DFT results

compound & case & functional & remark & result \\
\hline
θ-Ga2Cu & geometry optimized at the r²SCAN level & HSE06 + Boltzmann transport with a constant relaxation time & the same calculation in r2SCAN missed its lab check on Hall coefficients for a constant mean free path; a component's sign depends on the scattering that is assumed & ordinary low-field Hall coefficient RH for B ∥ a at 295 K (negative for electrons) -0.681 ×10⁻¹⁰ m³/C; RH (ordinary, B → 0, B ∥ c, T = 295 K, negative if electron-like) 0.148 ×10⁻¹⁰ m³/C; ordinary Hall coefficient R0 in the weak-field limit at 295 K, averaged over directions (negative for electron-like carriers) -0.405 ×10⁻¹⁰ m³/C \\
amorphous SiO2 with a surface OH density of 4.1 nm⁻² & etch step (*O)3SiF + HF(g) + iPrOH(g) → (*O)2SiF2 + *OH + CH3(CH(CH3)(OH))(g) (HF breaking the Si-O back bond, with iPrOH as the proton's relay), reacting Si: initial d(Si-F) = 1.58 Å, d(Si-O) = 1.60, 1.61, 1.63 Å, 1.61 Å bond broken, 1.45 nm² supercell & r2SCAN+rVV10 & one patch of a glass that a learned potential made; one site of one small amorphous model; the reference surface relaxed to a lower form; the surface is metastable, as it has a lower form & HOMO level of the slab before the etch step (E_vac = 0) -8.31 eV; vacuum-referenced lowest unoccupied eigenvalue of the slab prior to the step -2.09 eV; highest occupied orbital energy ε_HOMO of the slab relative to E_vac (post-step, any volatile product removed) -8.11 eV; position of the slab's lowest empty electronic level after the step and loss of any gaseous product (vacuum level set to zero) -1.93 eV \\